Calculations on the lutetium aluminum oxide LuAlO₃ [No. 11] with DFT (LDA) (remark: without LO-TO splitting) yield a highest Γ-point phonon frequency of 798 cm⁻¹.